Calculated properties

compound; system; theory; remark; mixing energy relative to isostructural HfSe2 and HfS2 sheets [meV/atom]
Hf3Se2S4; two-dimensional crystal; PET-MAD-S 1.6 (machine-learned potential); doubtful: the cell and its end members may not have kept one structure; 2.556